## polar orthorhombic HfO2 (space group Pca2_1) with 6.25% of the cations replaced by La and 6.25% by P, zero stress, single Hf28La2P2O64 SQS, single domain, axis 1 ∥ long axis, axis 3 ∥ P (fluorite reference)
r²SCAN+rVV10 results
remark: the polar phase is strongly distorted
e33^clamped-ion: 0.44 C m⁻²
relaxed-ion minus clamped-ion piezoelectric constant e33: -2.45 C m⁻²
elastic stiffness coefficient C33, clamped-ion contribution: 447 GPa

## hexagonal ZnO (P63mc) in which Nb substitutes for 1.39% of the Zn (dopant concentration 5.9×10²⁰ cm⁻³), neutral dopants repeated periodically, r2SCAN lattice constants of the undoped host, site symmetry m (C_s), SOC neglected
LAK on r²SCAN geometries results
remark: not checked against measurements; another form is close in energy, and other methods may prefer it
electron Fermi energy (E_F − E_c) with the donors replaced by host atoms and their electrons compensated by jellium: 1.185 eV

## amorphous In-Ga-O with In:Ga = 1:1, O atom (bonded to 2 In and 1 Ga; 3.07 Å from the defect) at an O vacancy (charge 0; the missing O was bonded to 3 In and 1 Ga; nearest metals Ga at 1.5 Å, In at 2.0 Å, In at 2.4 Å, In at 2.5 Å and Ga at 3.5 Å)
LAK on r²SCAN geometries results
remark: such values missed their lab check; a learned potential made the glass
¹⁷O QCC (C_Q): 3.57 MHz

## α-cristobalite SiO2(101) surface with 2.4 OSi(CH3)3 and 2.4 OH groups per nm², F atom (in C4F6; bonded to C; F-C 1.38 Å; one of 3 alike) of reacted hexafluorobutadiene (turned into C5H3F6 (with CH3 from the slab, on Si)), adsorption density 0.61 nm⁻²
PBEsol ΔSCF on r²SCAN+rVV10 geometries results
remark: not checked against measurements; one of several forms of this termination; other products may be lower
F 1s chemical shift referenced to gas-phase C4F6, mean of 6 F bonded to C: -2.78 eV

## Ni [Fm-3m, No. 225], suspended (110)-oriented film, 0.73 nm in thickness,, 6-atomic-layer-thick film
RPBE on rescaled PBEsol geometries results
remark: this method missed its lab check on elements' work functions
work function Φ: 4.20 eV

## one Na atom on free-standing monolayer 1H-WS2 with two neighbouring empty S columns, where it lands
r²SCAN+rVV10 results
d_min(Na–S): 3.16 angstrom

## GaN(0001) at an Cl coverage of 3/4 relative to the outermost Ga atoms, one impact of a neutral 15 eV Ar atom, incidence angle 0° from the normal, aiming point displaced 0.1 Å from the centre of the widest gap between the outermost atoms, closest approach of the incident line 0.89 Å to Ga 0.1 Å down and 0.96 Å to N 0.7 Å down from the top, substrate temperature 0 K, depths taken below the uppermost host atom, with negative values above it
r²SCAN molecular dynamics results
remark: one trajectory, not a mean
net potential-energy increase ΔE_p after 244.3 fs: 5.70 eV

## β-Si3N4(0001) with 6.0 NH2 and 6.0 NH per nm², band of the torsion of NH2 bonded to Si (mixed with the wag of NH2 bonded to Si; one mode per cell) at the reacting site before the step N-H* + N-Hf(NH2)3* → (N)2Hf(NH2)2* + NH3 (earlier: HfCl4 binds at N-H and loses Cl as HCl, then NH3 replaces the grafted group's Cl with NH2, releasing HCl (three times)), 1.5 nm² cell
r²SCAN+rVV10 results
assigned motion's contribution to the vibrational band: 37 %

## clean Mo(110), Nb atom (in Cl2Nb; bonded to 2 Cl, and to 4 Mo of the surface) of reacted NbCl5 (split into Cl2Nb (on Mo) and 3 × Cl (on Mo)), adsorption density 0.89 nm⁻²
r²SCAN+rVV10 results
remark: other products may be lower
Nb-Cl bond length (min): 2.40 angstrom
maximum bond distance r_max(Nb–Cl): 2.43 angstrom
shortest Nb–Mo bond length to the surface: 2.56 angstrom
largest Nb(adsorbate)–Mo(surface) bond distance: 2.98 angstrom
height above the topmost non-hydrogen atom of the adsorbate-free surface: 2.1 angstrom

## amorphous Ga-Zn-O with Ga:Zn = 1:1, Ga atom (bonded to 4 O; 3.36 Å from the defect) at an O vacancy holding one H (charge -1; as H on metal; the missing O was bonded to 2 Ga and 1 Zn; nearest metals Ga at 1.4 Å, Ga at 2.0 Å, Zn at 2.0 Å, Ga at 3.3 Å and Ga at 3.5 Å)
HSE06 on r²SCAN geometries results
remark: such values missed their lab check; a learned potential made the glass; metals trap two of the electrons; includes a lasting rearrangement of the glass
C_Q(⁷¹Ga): 19.3 MHz

## surface step CH2C(O)CHC(O)O* + O* → CHC(O)CHC(O)O* + OH* on the (111) face of platinum
RPBE//rev-vdW-DF2 results
remark: not checked against measurements
energy change of the surface reaction, each species adsorbed on its own: 0.35 eV

## fluorinated anatase TiO2(001), with 4.7 terminal F per nm², recoil ejection of TiF from the surface, single trajectory, recoil energy 15.42 eV, whole TiF group kicked along the outward surface normal, 4 Ti–O bonds to the surface, group's Ti atom 1.45 Å below the topmost atom, 1.28 nm² cell, 0 K
r²SCAN molecular dynamics results
net potential-energy increase ΔE_p after 8.05 fs: 1.40 eV
net potential-energy increase ΔE_p after 16.15 fs: 3.36 eV
net potential-energy increase ΔE_p after 26 fs: 5.36 eV
net potential-energy increase ΔE_p after 37.24 fs: 7.71 eV
net potential-energy increase ΔE_p after 53.52 fs: 9.24 eV
net potential-energy increase ΔE_p after 74.21 fs: 10.68 eV